Computed values

At the r²SCAN+rVV10 level, the removal of one surface atom as NiO(g) on O adsorbed on clean NiAl(110), coverage 4.3 nm⁻² (0.92 nm² cell) (remark: not checked against measurements; an upper bound) shows an energy cost of removal at the easiest site found, with any ligands abstracted from the surface of 8.13 eV.

According to rev-vdW-DF2//r²SCAN+rVV10, the removal of one surface atom as AlCl3(g) on initially unpassivated aluminum (100) surface with chlorine adsorbed to an areal density of 12.6 atoms/nm² (1.27 nm² cell) (remark: not checked against measurements; a rebuilt layer, which a real surface needn't reach; an upper bound) has an energy cost of removal at the easiest site found, with any ligands abstracted from the surface of 1.08 eV.

According to rev-vdW-DF2//r²SCAN+rVV10, the removal of one surface atom as MgF2(g) on hydroxylated MgO(111), with 13.1 bridging OH per nm², after adsorbing 6.6 HF per nm² (0.92 nm² cell) (remark: not checked against measurements; a rebuilt layer, which a real surface needn't reach; an upper bound) has an energy cost of removal at the easiest site found, with any ligands abstracted from the surface of 5.31 eV.

According to RPBE//r²SCAN+rVV10, the removal of one surface atom as SiCl4(g) on Cl adsorbed on clean Si(100)-p(2×2) with tilted dimers, 8.5 atoms/nm² (1.18 nm² cell) (remark: not checked against measurements; a rebuilt layer, which a real surface needn't reach; an upper bound) has an energy cost of removal at the easiest site found, with any ligands abstracted from the surface of 0.81 eV.

At the HSE06//r²SCAN+rVV10 level, the removal of one surface atom as HfBr4(g) on (-111) surface of monoclinic HfO2, bare at first, after ligand exchange of 6.9 O per nm² at a ratio of 2 Br per O (1.31 nm² cell) (remark: not checked against measurements; a rebuilt layer, which a real surface needn't reach; an upper bound) shows an energy cost of removal at the easiest site found, with any ligands abstracted from the surface of -0.62 eV.

According to RPBE//r²SCAN+rVV10, the removal of one surface atom as SiO(g) on Si0.5Ge0.5(100)-(2×1), with one H on each dimer atom, after adsorbing 1.6 O per nm² (1.23 nm² cell) (remark: not checked against measurements; a rebuilt layer, which a real surface needn't reach; an upper bound; one random arrangement of the alloy) has an energy cost of removal at the easiest site found, with any ligands abstracted from the surface of 3.20 eV.

According to rev-vdW-DF2//r²SCAN+rVV10, the removal of one surface atom as NiCl2(g) on initially bare NiO(100), after replacing 5.8 O per nm² by 2 Cl each (1.38 nm² cell) (remark: not checked against measurements; a rebuilt layer, which a real surface needn't reach; an upper bound) has an energy cost of removal at the easiest site found, with any ligands abstracted from the surface of 1.89 eV.

At the RPBE//r²SCAN+rVV10 level, the removal of one surface atom as TiCl2(g) on initially bare TiN(100), after replacing 5.6 N per nm² by 3 Cl each (0.71 nm² cell) (remark: not checked against measurements; a rebuilt layer, which a real surface needn't reach; an upper bound) shows an energy cost of removal at the easiest site found, with any ligands abstracted from the surface of 1.90 eV.

At the rev-vdW-DF2//r²SCAN+rVV10 level, the removal of one surface atom as SO2(g) on single-layer MoS2 after substitution of 2 O for each of 0.7 S atoms per nm² (1.40 nm² cell) (remark: not checked against measurements; an upper bound) shows an energy cost of removal at the easiest site found, with any ligands abstracted from the surface of 4.82 eV.

According to HSE06//r²SCAN+rVV10, the removal of one surface atom as PH3(g) on initially bare InP(110), after adsorbing 2.7 H per nm² (1.47 nm² cell) (remark: not checked against measurements; an upper bound) has an energy cost of removal at the easiest site found, with any ligands abstracted from the surface of 1.16 eV.

At the rev-vdW-DF2//r²SCAN+rVV10 level, the removal of one surface atom as ZrF4(g) on (-111) surface of monoclinic ZrO2, bare at first, after ligand exchange of 5.3 O per nm² at a ratio of 2 F per O (1.33 nm² cell) (remark: not checked against measurements; an upper bound) shows an energy cost of removal at the easiest site found, with any ligands abstracted from the surface of 3.83 eV.

At the RPBE//r²SCAN+rVV10 level, the removal of one surface atom as Ru(g) on initially bare Ru(0001), after adsorbing 7.9 O per nm² (0.76 nm² cell) (remark: not checked against measurements; an upper bound) shows an energy cost of removal at the easiest site found, with any ligands abstracted from the surface of 6.93 eV.

At the r²SCAN+rVV10 level, the removal of one surface atom as NH3(g) on AlN(10-10), with one OH on each top Al and one H on each top N, after adsorbing 1.1 HF per nm² (0.93 nm² cell) (remark: not checked against measurements; a rebuilt layer, which a real surface needn't reach; an upper bound; the starting surface has a lower form) shows an energy cost of removal at the easiest site found, with any ligands abstracted from the surface of 0.58 eV.

At the r²SCAN+rVV10 level, the removal of one surface atom as YCl3(g) on initially bare bixbyite Y2O3(111) surface after replacement of 3.1 O/nm² with Cl (2 Cl per O replaced) (1.94 nm² cell) (remark: not checked against measurements; a rebuilt layer, which a real surface needn't reach; an upper bound) shows an energy cost of removal at the easiest site found, with any ligands abstracted from the surface of 7.52 eV.

At the r²SCAN+rVV10 level, the removal of one surface atom as Cu(g) on initially unpassivated copper (111) surface with chlorine adsorbed to an areal density of 6.1 atoms/nm² (0.66 nm² cell) (remark: not checked against measurements; an upper bound) shows an energy cost of removal at the easiest site found, with any ligands abstracted from the surface of 4.63 eV.

At the rev-vdW-DF2//r²SCAN+rVV10 level, the removal of one surface atom as GeI(g) on H-terminated Ge(111) (one H per top Ge atom) with 2.4 H per nm² replaced by I (1.25 nm² cell) (remark: not checked against measurements; an upper bound) shows an energy cost of removal at the easiest site found, with any ligands abstracted from the surface of 4.26 eV.

According to rev-vdW-DF2//r²SCAN+rVV10, the removal of one surface atom as PtCl4(g) on initially unpassivated platinum (110) surface with chlorine adsorbed to an areal density of 6.9 atoms/nm² (0.87 nm² cell) (remark: not checked against measurements; an upper bound; r2SCAN+rVV10's magnetism here may be an artefact) has an energy cost of removal at the easiest site found, with any ligands abstracted from the surface of 5.78 eV.

According to r²SCAN+rVV10, the removal of one surface atom as ZnCl2(g) on initially clean amorphous InGaZnO4 with 1.7 O atoms per nm² each replaced by 2 Cl (1.16 nm² cell) (remark: not checked against measurements; an upper bound; one patch of a glass that a learned potential made) has an energy cost of removal at the easiest site found, with any ligands abstracted from the surface of 3.38 eV.

At the rev-vdW-DF2//r²SCAN+rVV10 level, the removal of one surface atom as SiH4(g) on initially bare NiSi(010), in the setting Pnma, whose b is the shortest axis, after adsorbing 3.5 H per nm² (1.13 nm² cell) (remark: not checked against measurements; an upper bound; the starting surface has a lower form) shows an energy cost of removal at the easiest site found, with any ligands abstracted from the surface of 3.43 eV.

According to HSE06//r²SCAN+rVV10, the removal of one surface atom as SiF4(g) on (0001) face of low quartz (SiO2), initially adsorbate-free and closed by Si–O–Si linkages, with HF adsorbed to an areal density of 7.0 nm⁻² (1.44 nm² cell) (remark: not checked against measurements; a rebuilt layer, which a real surface needn't reach; an upper bound) has an energy cost of removal at the easiest site found, with any ligands abstracted from the surface of 1.74 eV.

At the r²SCAN+rVV10 level, the removal of one surface atom as GaBr3(g) on hydroxylated β-Ga2O3(010), with 5.8 terminal OH and 5.8 bridging OH per nm², after replacing 5.8 OH per nm² by Br (1.37 nm² cell) (remark: not checked against measurements; an upper bound) shows an energy cost of removal at the easiest site found, with any ligands abstracted from the surface of 3.74 eV.

According to r²SCAN+rVV10, the removal of one surface atom as RuI4(g) on I adsorbed on clean RuAl(110), coverage 8.0 nm⁻² (1.00 nm² cell) (remark: not checked against measurements; an upper bound; r2SCAN+rVV10's magnetism here may be an artefact) has an energy cost of removal at the easiest site found, with any ligands abstracted from the surface of 6.40 eV.

According to RPBE//r²SCAN+rVV10, the removal of one surface atom as TiCl4(g) on rearranged form of bare C54-TiSi2(001), after adsorbing 15.3 Cl per nm² (1.57 nm² cell) (remark: not checked against measurements; a rebuilt layer, which a real surface needn't reach; an upper bound) has an energy cost of removal at the easiest site found, with any ligands abstracted from the surface of -0.55 eV.

At the RPBE//r²SCAN+rVV10 level, the removal of one surface atom as Au(g) on Au (100) surface, no adsorbates (1.34 nm² cell) (remark: not checked against measurements; an upper bound) shows an energy cost of removal at the easiest site found, with any ligands abstracted from the surface of 2.85 eV.